Calculations on LuNbO2Se2 (P-4m2) with LDA yield a calculated E_gap of 0.00 eV.
With PBEsol, we obtain for O2 Se1 V2 (No. 109) a density ρ of 4.934 g/cm^3, an average nearest-neighbor distance of 1.977 Å, an a-axis length of 5.650 Å, a unit-cell edge length c of 8.976 Å and a mean distance between the selenium site and the 2 closest atoms of 2.397 Å.
With PBEsol, we obtain for Ge1 N4 Si2 (No. 6) (+0.8% [001] uniaxial strain) a harmonic average of the effective mass of holes over crystal directions of 1.181 m₀, a strain-induced change in total energy of 0.559 meV/atom and an axial stress under uniaxial loading (tensile positive) of 2.124 GPa.
With PW91, we obtain for Bi1 Rb1 Tl2 (No. 225) ((001) plane strained biaxially by +1.6%, remaining dimensions unchanged) a mean density of states in a window of roughly ±0.2 eV centred on E_F of 0.168 states/eV per atom and a Fermi-surface average of v_F of 5.322 10⁵ m/s.
Measurements on Mg0.5Zn0.5O (alloy) find a band gap of 4.5 eV (film). Calculations on ordered Mg0.5Zn0.5O (No. 156) (at the lattice parameters of CdZnO2) with B3LYP yield a calculated E_gap of 3.17 eV.
Calculations on ordered Ta0.5Nb0.5As0.25P0.75 (No. 8) ((010)-plane biaxial strain: +2.4%) with PBEsol yield a mean density of states in a window of roughly ±0.2 eV centred on E_F of 0.145 states/eV per atom, a strain-induced change in total energy of 17.48 meV/atom and a half-trace of the in-plane stress tensor (compression negative) of 7.419 GPa.
Experimentally, GeSb4Te7 (P-3m1) has a formation enthalpy of -135.32 kJ/mol (layered tetradymite-like, 298 K, silver-saturated, extrapolated from 455-505 K, EMF of galvanic cells). Calculations on trigonal GeSb4Te7 with PET-OMAD-S (machine-learned potential) (remark: doubtful: it includes the strain energy of another functional's geometry) yield a formation enthalpy of -0.12 eV atom⁻¹.
With LDA, we obtain for Li1 O3 Ta1 (No. 127) (remark: doubtful: it includes the strain energy of another functional's geometry) a structural energy difference relative to the R3c form of 96.76 meV/atom.
Calculations on Ag3 V1 (No. 221) with MACE-MPA-0 (machine-learned potential) yield a formation enthalpy of 0.37 eV atom⁻¹.
With SevenNet-l3i5 (machine-learned potential), we obtain for C1 N5 Nb7 W1 (No. 38) a modulus of rigidity (Hill average) of 91.07 GPa, a Hill-averaged Young's modulus of 246.0 GPa, a ν (Hill average) of 0.350, a longitudinal sound velocity v_l (polycrystalline) of 6.670 km s⁻¹, a polycrystalline transverse sound velocity of 3.200 km s⁻¹ and a Θ_D (elastic) of 465.1 K.
With PBE, we obtain for Ba3Fe4As4 (Pmmm) an a-axis length of 4.149 Å, a b of 4.426 Å and a unit-cell edge length c of 14.06 Å.
With MACE-MPA-0 (machine-learned potential), we obtain for Ge2 N4 Sb1 Tl1 (No. 82) a lowest zone-center optical phonon frequency (negative if imaginary) of -56.31 1/cm.